DFT results

interstitial N at the (131) twin boundary of C54-TiSi2, areal solute density 1.37 atoms/nm², lattice parameters ordered a < b < c | DFT (r2SCAN) (remark: not checked against measurements) | most-stable-site segregation energy, bulk TiSi2 same-site reference, negative when bound: -1.00 eV